When Be-substituted rocksalt CaO (8 Be_Ca per 16-f.u. cell) (one quasi-random cell, stress-free, space group P1) is calculated with r²SCAN+rVV10 (remark: not checked against measurements; the rock-salt cell is probably only metastable; the rock-salt cell is partly reconstructed), the effective number of neighbours coordinating calcium is 5.3, the maximum atomic displacement of Ca relative to its ideal position is 1.10 Å and the maximum atomic displacement of O relative to its ideal position is 1.25 Å.